Calculated properties

InGaZnO$_{4}$ (amorphous, low density, 5.24 g/cm³), In atom (neighbours O at 2.11, 2.14, 2.16, 2.17, 2.25 and 2.30 Å; nearest metal Zn at 3.06 Å; 2.96 Å from the defect) at interstitial H (charge 0; as H on metal; nearest metals Zn at 1.8 Å, In at 2.7 Å, In at 3.0 Å, Zn at 3.4 Å and Zn at 3.5 Å) by LAK on r²SCAN geometries (remark: a learned potential made the glass; the isotropic part lacks core polarization; this form is never the stable one in HSE06) -> isotropic ¹¹⁵In hyperfine coupling -32.3 MHz, principal ¹¹⁵In hyperfine value (smallest in size) -30.8 MHz, principal ¹¹⁵In hyperfine value (middle in size) -32.2 MHz, principal ¹¹⁵In hyperfine value (largest in size) -34.0 MHz